First-principles data

monoclinic HfO2 (P21/c), Ca on Hf's site next to S on O's site, charge -1, spin 1/2, on the O site with 3 Hf at a mean 2.08 Å, about C1 symmetry, nucleus: O with 3 Hf at 2.09 to 2.20 Å and 1 Ca at 2.35 Å, 2.94 Å from the atom with the most spin by PBEsol on HSE06 geometries (remark: this charge is never the stable one) -> isotropic ¹⁷O HFCC -11.1 MHz, ¹⁷O anisotropic HFCC A_aniso (A∥ = A_iso + 2A_aniso) -6.23 MHz, eQV_zz/h at the ¹⁷O nucleus 0.62 MHz, integrated spin magnetization in the atom's Voronoi volume 0.043 electrons
α-aluminum oxide, complex of the Cu interstitial and a Ca atom occupying an Al lattice site, charge +1, spin 1/2, about C1 symmetry, nucleus: O with 1 Cu at 1.91 Å and 4 Al at 1.91 to 2.10 Å, 1.91 Å from the atom with the most spin by HSE -> isotropic ¹⁷O HFCC -37.0 MHz, ¹⁷O anisotropic HFCC A_aniso (A∥ = A_iso + 2A_aniso) -14.9 MHz, eQV_zz/h at the ¹⁷O nucleus 2.48 MHz, EFG asymmetry parameter η 0.69, integrated spin magnetization in the atom's Voronoi volume 0.077 electrons, s-projected spin magnetization within the atom's PAW sphere 0.005 electrons
monoclinic ZrO2 (P21/c), Ti on Zr's site next to interstitial O, charge +1, spin 1/2, about C1 symmetry, nucleus: O with 3 Zr at 2.06 to 2.14 Å and 1 O at 2.27 Å, 2.27 Å from the atom with the most spin by DD-PBE0 on HSE06 geometries -> isotropic ¹⁷O HFCC -21.4 MHz, ¹⁷O anisotropic HFCC A_aniso (A∥ = A_iso + 2A_aniso) -22.2 MHz, eQV_zz/h at the ¹⁷O nucleus -1.26 MHz, integrated spin magnetization in the atom's Voronoi volume 0.130 electrons